First-principles data

Task: estimate the DFT (PBEsol) result for Cs3BrI2 (I4/mmm).
Answer: directionally averaged hole effective mass (harmonic mean) 1.129 m_0, Hill-averaged shear modulus G<sub>H</sub> 4.76 GPa, Young's modulus E in the Hill approximation 12.41 GPa, elastic modulus C<sub>11</sub> 16.58 GPa and elastic modulus C<sub>12</sub> 11.95 GPa

Task: estimate the DFT (PBEsol) result for M'-TaYO<sub>4</sub> (P2/c) (+1% biaxial strain in the (100) plane).
Answer: directionally averaged hole effective mass (harmonic mean) 1.892 m_0, energy relative to the unstrained structure 1.840 meV per atom and mean biaxial stress (tension positive) 2.635 GPa

Task: estimate the PBE+D3(BJ) result for rhombohedral magnesium zinc selenide MgZn<sub>6</sub>Se<sub>7</sub> (R3m).
Answer: directionally averaged hole effective mass (harmonic mean) 0.291 m_0

Q: What does DFT-LDA give for InAlSb2 (P3m1) (+2% uniaxial strain along [11-20])?
A: The directionally averaged hole effective mass (harmonic mean) is 0.088 m_0, the energy relative to the unstrained structure is 2.717 meV per atom and the σ (uniaxial, tension positive) is 1.391 GPa.

Task: estimate the DFT (PBEsol) result for tetragonal Ga<sub>2</sub>S<sub>2</sub>Te (I4<sub>1</sub>md) (-1.2% biaxial strain in the (001) plane) (remark: doubtful).
Answer: directionally averaged hole effective mass (harmonic mean) 0.467 m_0

Task: estimate the DFT (PBE) result for AgLiTa2O6 (Cmmm) (at 4 GPa).
Answer: directionally averaged hole effective mass (harmonic mean) 0.852 m_0

Task: estimate the DFT (PBE) result for a sheet of ScCl3 (remark: doubtful).
Answer: directionally averaged hole effective mass (harmonic mean) 1.315 m_0

Task: estimate the r²SCAN+rVV10 result for rhombohedral Mg<sub>2</sub>PBr (R3m) (remark: doubtful).
Answer: directionally averaged hole effective mass (harmonic mean) 0.467 m_0

Task: estimate the LDA (VWN) result for Sr2Pb2O3S (Fmm2).
Answer: directionally averaged hole effective mass (harmonic mean) 0.295 m_0

Q: What does DFT (PBEsol) give for W2CrMoO12 (Imm2) (at 4 GPa) (remark: doubtful: the gap is so narrow that the bands may be inverted)?
A: The directionally averaged hole effective mass (harmonic mean) is 0.661 m_0.

Task: estimate the r2SCAN meta-GGA result for rhombohedral ZnCd<sub>4</sub>S<sub>3</sub>Se<sub>2</sub> (R3m) (+1.6% biaxial strain in the (0001) plane).
Answer: directionally averaged hole effective mass (harmonic mean) 0.356 m_0, energy relative to the unstrained structure 3.435 meV per atom and mean biaxial stress (tension positive) 1.476 GPa

Q: What does DFT (PBEsol) give for tetragonal rubidium potassium cadmium fluoride RbKCd<sub>2</sub>F<sub>6</sub> (P4/mmm) (on the lattice of RbKHg2F6) (remark: doubtful)?
A: The directionally averaged hole effective mass (harmonic mean) is 1.085 m_0.

Task: estimate the GFN1-xTB (tight binding) result for monoclinic GaB<sub>4</sub>P<sub>5</sub> (Cm) (+1.2% shear strain between [001] and [010]).
Answer: directionally averaged hole effective mass (harmonic mean) 0.247 m_0, energy relative to the unstrained structure 0.497 meV per atom and τ 0.958 GPa

Q: What does GLLB-SC give for trigonal cadmium beryllium selenide CdBe<sub>5</sub>Se<sub>6</sub> (P3m1)?
A: The directionally averaged hole effective mass (harmonic mean) is 0.588 m_0.

Q: What does DFT (PBE) give for orthorhombic tungsten molybdenum oxide W<sub>2</sub>MoO<sub>9</sub> (Cmmm) (+1.5% uniaxial strain along [010], other dimensions held) (remark: doubtful: the gap is so narrow that the bands may be inverted)?
A: The directionally averaged hole effective mass (harmonic mean) is 1.918 m_0.

Q: What does DFT-LDA give for hexagonal BN (P6<sub>3</sub>/mmc) (+1% biaxial strain in the (0001) plane, other dimensions held) (remark: doubtful)?
A: The directionally averaged hole effective mass (harmonic mean) is 1.099 m_0.

Task: estimate the DFT (PBE) result for HfZr2SiO8 (I-4) (at 5 GPa).
Answer: directionally averaged hole effective mass (harmonic mean) 2.121 m_0

Q: What does r²SCAN+D4 give for a 2D sheet of Sb<sub>2</sub>AsPS<sub>8</sub>?
A: The directionally averaged hole effective mass (harmonic mean) is 0.246 m_0.

Task: estimate the r2SCAN meta-GGA result for YSc2N3 (Cmcm) (-0.75% uniaxial strain along [010]).
Answer: directionally averaged hole effective mass (harmonic mean) 0.363 m_0, energy relative to the unstrained structure 0.218 meV per atom and σ (uniaxial, tension positive) -0.622 GPa

Q: What does PBEsol+D3(BJ) give for monoclinic indium aluminum nitride InAl<sub>5</sub>N<sub>6</sub> (Cm)?
A: The directionally averaged hole effective mass (harmonic mean) is 0.846 m_0.

Q: What does PBEsol+D3(BJ) give for trigonal Li<sub>4</sub>ClI<sub>3</sub> (P3m1)?
A: The directionally averaged hole effective mass (harmonic mean) is 1.075 m_0.

Q: What does DFT (PBEsol) give for HgAl2Te4 (I-4)?
A: The directionally averaged hole effective mass (harmonic mean) is 0.239 m_0.

Task: estimate the DFT (PBEsol) result for monoclinic bismuth aluminum oxide BiAlO<sub>3</sub> (Cm) (remark: doubtful).
Answer: directionally averaged hole effective mass (harmonic mean) 1.014 m_0

Task: estimate the DFT (PBEsol) result for hexagonal La2O2S (P-3m1).
Answer: directionally averaged hole effective mass (harmonic mean) 1.548 m_0